We ran r²SCAN+rVV10 on SrBi2O6 in P-31m and found that its degree of elongation of the equilibrium particle shape is 1, its equilibrium crystal shape (ECS) flatness is 1.18, its proportion of the equilibrium particle surface occupied by the dominant facet type is 57 %, its ⟨γ⟩_Wulff is 0.95 J m⁻², its formation energy E_f of 5 nm NPs is -1.431 eV atom⁻¹ and its sphericity of the equilibrium crystal shape is 0.95.